First-principles data

rev-vdW-DF2 run on the reaction Ir(EtCp)(cod)* → Ir(cyclo[CCH2CH2CHCHCH2CH2CH])(EtCp)* + H* on Ir(111) precovered with 3.7 CO per nm², 1.61 nm² cell, cod: 1,5-cyclooctadiene (remark: this method missed its lab check on clean surfaces' barriers; it binds differently on the clean surface) finished: TS energy shift, covered minus clean surface, gas-referenced = -0.05 eV
r2SCAN+rVV10//rev-vdW-DF2 run on the reaction MoOCl4* → MoCl4* + O* on Si-terminated tetragonal MoSi2(112) precovered with 16.9 Si per nm², 1.24 nm² cell (remark: the same calculation in rev-vdW-DF2 missed its lab check on clean surfaces' barriers; the layer has a lower arrangement that the search missed; the surface itself rearranges; counts from the reactant's rearranged layer; only an estimate, as no saddle converged; the clean surface's value is doubtful) finished: TS energy shift, covered minus clean surface, gas-referenced = -0.11 eV
rev-vdW-DF2 run on the reaction TaI5* → TaI4* + I* on Si-terminated TaSi2(10-12) precovered with 13.8 H per nm², 1.53 nm² cell (remark: this method missed its lab check on clean surfaces' barriers; the surface itself rearranges; the layer rearranges into a higher form than its reference, and a lower one may exist; the clean surface was searched harder than the layer; it binds differently on the clean surface; the clean surface's value is doubtful) finished: TS energy shift, covered minus clean surface, gas-referenced = 2.27 eV
r2SCAN+rVV10//rev-vdW-DF2 run on reaction Co(iPr-dad)2* → Co(CH3CH(CH3)NCHCNCH(CH3)CH3)(iPr-dad)* + H* on Si-terminated CoSi2(111) precovered with 6.1 Co per nm², 1.49 nm² cell, iPr-dad: 1,4-diisopropyl-1,4-diazabutadiene (remark: the same calculation in rev-vdW-DF2 missed its lab check on clean surfaces' barriers; may include the slab's own magnetism; it binds differently on the clean surface) finished: TS energy shift, covered minus clean surface, gas-referenced = -2.44 eV
r2SCAN+rVV10//rev-vdW-DF2 run on the reaction ScCp2Cl* → ScCp2* + Cl* on Al/Sc-terminated Al3Sc(111) precovered with 6.9 CH3 per nm², 2.03 nm² cell (remark: the same calculation in rev-vdW-DF2 missed its lab check on clean surfaces' barriers; it binds differently on the clean surface) finished: TS energy shift, covered minus clean surface, gas-referenced = 1.48 eV
r2SCAN+rVV10//rev-vdW-DF2 run on reaction Rh(MeCp)(chd)* + O* → Rh(cyclo[C(CH2)CHCHCHCH])(chd)* + OH* on Rh(111) precovered with 7.6 O per nm², 1.57 nm² cell, chd: 1,3-cyclohexadiene (remark: the same calculation in rev-vdW-DF2 missed its lab check on clean surfaces' barriers; the layer has a lower arrangement that the search missed; the layer rearranges into a higher form than its reference, and a lower one may exist; the search may have missed a lower arrangement of the layer; the slab's lower magnetic state isn't used; it binds differently on the clean surface; the clean surface's cell may differ in width) finished: TS energy shift, covered minus clean surface, gas-referenced = 1.18 eV
optB88-vdW//rev-vdW-DF2 run on reaction Si2H6* → SiH3SiH2* + H* on Si-terminated PtSi(011) (axes b < a < c) precovered with 3.8 CH2CHCH2 per nm², 1.58 nm² cell (remark: the same calculation in rev-vdW-DF2 missed its lab check on clean surfaces' barriers; the saddle has no imaginary mode on a rigid slab; the barrier may be too low, as DFT didn't follow the whole path; it binds differently on the clean surface) finished: TS energy shift, covered minus clean surface, gas-referenced = 0.29 eV
rev-vdW-DF2 run on splitting of SiH3Cl* into SiH3* and Cl* on Si-terminated RhSi(011) in the MnP structure type, indexed with b < a < c, precovered by 12.6 Si per square nanometre, 1.58 nm² cell (remark: this method missed its lab check on clean surfaces' barriers; the search may have missed a lower arrangement of the layer; it binds differently on the clean surface; the clean surface's value is doubtful) finished: TS energy shift, covered minus clean surface, gas-referenced = 0.72 eV
r2SCAN+rVV10//rev-vdW-DF2 run on Cl transfer from adsorbed TiCl4 to the surface, leaving adsorbed TiCl3, on Si-terminated C54-TiSi2(111) already bearing 3.7 N(CH3)2 per square nanometer, 1.36 nm² cell (remark: the same calculation in rev-vdW-DF2 missed its lab check on clean surfaces' barriers; the surface itself rearranges; the layer rearranges into a higher form than its reference, and a lower one may exist; it binds differently on the clean surface) finished: TS energy shift, covered minus clean surface, gas-referenced = 0.94 eV
rev-vdW-DF2 run on surface reaction Ru(acac)3(ads) → Ru(acac)2(ads) + acac(ads) on Ru(10-15) at an initial O coverage of 5.9 nm⁻², 1.69 nm² cell, acac: acetylacetonate (remark: this method missed its lab check on clean surfaces' barriers; the layer rearranges into a higher form than its reference, and a lower one may exist; the search may have missed a lower arrangement of the layer; the clean surface was searched harder than the layer) finished: TS energy shift, covered minus clean surface, gas-referenced = 2.47 eV
r2SCAN+rVV10//rev-vdW-DF2 run on reaction SiH3N(CH3)2* → N(CH3)2* + SiH3* on Si-terminated IrSi(011) (axes b < a < c) precovered with 3.8 N(CH3)2 per nm², 1.57 nm² cell (remark: the same calculation in rev-vdW-DF2 missed its lab check on clean surfaces' barriers; the layer rearranges into a higher form than its reference, and a lower one may exist; only an estimate, as no saddle converged; the clean surface's value is doubtful) finished: TS energy shift, covered minus clean surface, gas-referenced = 0.85 eV
rev-vdW-DF2 run on the reaction Ni(acac)2* → Ni(acac)* + acac* on Ni/Si-terminated NiSi(111) precovered with 7.8 Ni per nm², 1.54 nm² cell, acac: acetylacetonate (remark: this method missed its lab check on clean surfaces' barriers; the surface itself rearranges; DFT didn't follow the whole path; the clean surface's value is doubtful; it binds differently on the clean surface) finished: TS energy shift, covered minus clean surface, gas-referenced = 0.36 eV
optB88-vdW//rev-vdW-DF2 run on reaction Si2H6* → 2 SiH3* on Ni-terminated δ-Ni2Si(100) (axes b < a < c) precovered with 2.9 PF3 per nm², 1.05 nm² cell (remark: the same calculation in rev-vdW-DF2 missed its lab check on clean surfaces' barriers; the barrier may be too high, as the path starts above the reactants' lowest state; the saddle has no imaginary mode on a rigid slab; the layer rearranges into a higher form than its reference, and a lower one may exist; the barrier may be too low, as DFT didn't follow the whole path; the clean surface was searched harder than the layer; an earlier saddle may be higher) finished: TS energy shift, covered minus clean surface, gas-referenced = 0.36 eV
optB88-vdW//rev-vdW-DF2 run on H2* → 2 H* on Al/Ir-terminated IrAl(110) at 8.8 Cl nm⁻² precoverage, 1.02 nm² cell (remark: the same calculation in rev-vdW-DF2 missed its lab check on clean surfaces' barriers; the barrier may be too low, as DFT didn't follow the whole path; the clean surface's value is doubtful; it binds differently on the clean surface) finished: TS energy shift, covered minus clean surface, gas-referenced = 1.63 eV
r2SCAN+rVV10//rev-vdW-DF2 run on reaction Ni(CO)* → Ni* + CO* on Si-terminated NiSi2(111) precovered with 15.6 Ni per nm², 1.15 nm² cell (remark: the same calculation in rev-vdW-DF2 missed its lab check on clean surfaces' barriers; the clean surface's value is doubtful) finished: TS energy shift, covered minus clean surface, gas-referenced = -0.09 eV
RPBE//rev-vdW-DF2 run on Si2Cl6* → SiCl2SiCl3* + Cl* on Co/Si-terminated CoSi(100) with 6.8 Cl per nm² already adsorbed, 1.17 nm² cell (remark: it binds differently on the clean surface) finished: TS energy shift, covered minus clean surface, gas-referenced = 4.13 eV
optB88-vdW//rev-vdW-DF2 run on formation of Al(CH3)Cl* and CH3* from Al(CH3)2Cl* on the Al-terminated (110) face of Al3Ta precoated with aluminum at 17.2 at./nm², 1.4 nm² cell (remark: the same calculation in rev-vdW-DF2 missed its lab check on clean surfaces' barriers; the clean surface was searched harder than the layer; the clean surface's value is doubtful) finished: TS energy shift, covered minus clean surface, gas-referenced = 0.46 eV
rev-vdW-DF2 run on (CH3)3CNH2(ad) → (CH3)3CNH(ad) + H(ad) on Cp/Mo(110) (Cp precoverage 2.3 × 10¹⁴ cm⁻²), 1.75 nm² cell (remark: this method missed its lab check on clean surfaces' barriers; the clean surface's cell may differ in width) finished: TS energy shift, covered minus clean surface, gas-referenced = 0.34 eV
rev-vdW-DF2 run on surface reaction Ni(CH2CHCH)* ⟶ Ni* + CH2CHCH* over mixed Al–Ni-terminated NiAl (110) bearing 6.4 Al(CH3) per nm² of precoverage, 0.94 nm² cell (remark: this method missed its lab check on clean surfaces' barriers; the layer rearranges into a higher form than its reference, and a lower one may exist; it binds differently on the clean surface) finished: TS energy shift, covered minus clean surface, gas-referenced = -0.05 eV
optB88-vdW//rev-vdW-DF2 run on dissociation of SiH2I2* into SiH2I* and I* on the Si-terminated Mo3Si(110) surface precovered with 8.9 Si atoms/nm², 1.35 nm² cell (remark: the same calculation in rev-vdW-DF2 missed its lab check on clean surfaces' barriers; DFT didn't follow the whole path; it binds differently on the clean surface) finished: TS energy shift, covered minus clean surface, gas-referenced = 1.18 eV
RPBE//rev-vdW-DF2 run on the reaction SiH3N(CH3)2* → N(CH3)2* + SiH3* on Si-terminated tetragonal WSi2(112) precovered with 9.6 CO per nm², 1.24 nm² cell (remark: the layer has a lower arrangement that the search missed; the surface itself rearranges; counts from the reactant's rearranged layer; the top may be too high, as its layer is in a higher form than the reactant's; the search may have missed a lower arrangement of the layer; may include a further rebuilding of the surface; the layer is metastable; it binds differently on the clean surface) finished: TS energy shift, covered minus clean surface, gas-referenced = 1.51 eV
RPBE//rev-vdW-DF2 run on reaction Cu(hfac)(vtms)* → Cu(CF3C(O)CC(CF3)O)(vtms)* + H* on Al-terminated θ-CuAl2(001) precovered with 15.9 Al per nm², 1.83 nm² cell, hfac: hexafluoroacetylacetonate, vtms: vinyltrimethylsilane, SiC5H12 (remark: the barrier may be far too high, as the path may not begin at the reactant's lowest pose; the clean surface was searched harder than the layer) finished: TS energy shift, covered minus clean surface, gas-referenced = 0.37 eV
r2SCAN+rVV10//rev-vdW-DF2 run on the reaction AlH(CH3)2* → Al(CH3)2* + H* on Al-terminated Al3Ti(110) precovered with 8.6 Br per nm², 1.4 nm² cell (remark: the same calculation in rev-vdW-DF2 missed its lab check on clean surfaces' barriers; the layer has a lower arrangement that the search missed; the surface itself rearranges; counts from the reactant's rearranged layer; may include a further rebuilding of the surface; a lower path, on which other bonds change too, may exist; it binds differently on the clean surface) finished: TS energy shift, covered minus clean surface, gas-referenced = 0.70 eV